Computed values

Compound; Case; Theory; Remark; Result
α-cristobalite SiO2(101) with 4.9 F per nm²; ligand transfer F* + NbCl5 → Cl* + NbFCl4, which hands Cl to a top Si atom (originally bonded to 3 O and 1 F), 1.63 nm² cell; transition-state theory on ωB97M-V//r²SCAN+rVV10 with a CCSD(T) cluster correction; "r2SCAN+rVV10 missed its lab check on barriers; a higher saddle may lie on the way"; "log10 of the rate of crossing the barrier in s⁻¹ (from the gas at 1 Torr, per free site, 150 °C) -9.3; log10 of the rate of crossing the barrier in s⁻¹ (from the gas at 1 Torr, per free site, 250 °C) -7.6; log10 of the rate of crossing the barrier in s⁻¹ (from the gas at 1 Torr, per free site, 350 °C) -6.4; log10 of the rate constant of crossing the barrier in s⁻¹ (from the adsorbed state, 150 °C) -1.6; log10 of the rate constant of crossing the barrier in s⁻¹ (from the adsorbed state, 250 °C) 1.0; log10 of the rate constant of crossing the barrier in s⁻¹ (from the adsorbed state, 350 °C) 2.7"
Si(001)-(2×1) with all other surface sites capped by H; reaction SiH2Cl2(g) → SiH2Cl* + Cl* (dissociative adsorption) at the two atoms of one dimer (bare Si and bare Si), 2.36 nm² slab cell; transition-state theory on HSE06-D3(BJ)//r²SCAN+rVV10 with a CCSD(T) cluster correction; r2SCAN+rVV10 missed its lab check on barriers; "log10 of the rate of crossing the barrier in s⁻¹ (from the gas at 1 Torr, per free site, 400 °C) 2.6; log10 of the rate of crossing the barrier in s⁻¹ (from the gas at 1 Torr, per free site, 600 °C) 2.4; log10 of the rate of crossing the barrier in s⁻¹ (from the gas at 1 Torr, per free site, 800 °C) 2.3; log10 of the rate of crossing the barrier in s⁻¹ (from the gas at 1 Torr, per free site, 1000 °C) 2.2; log10 of the rate constant of crossing the barrier in s⁻¹ (from the adsorbed state, 400 °C) 10.9; log10 of the rate constant of crossing the barrier in s⁻¹ (from the adsorbed state, 600 °C) 11.1"